Computed values

Al3Ga5Sb7As in Pm, no. 6 by r²SCAN -> ΔHf -0.3 eV per atom
Hg4CdSTe4 in Imm2, no. 44 by SOGGA11 -> ΔHf -0.3 eV per atom
ZnHgSTe in I212121, no. 24 by PET-MAD-S 1.6+D3(BJ) (machine-learned potential) -> ΔHf -0.5 eV per atom
IrNaK2F6 in Fm-3m, no. 225 by PET-MAD-S 1.6 (machine-learned potential) -> ΔHf -2.6 eV per atom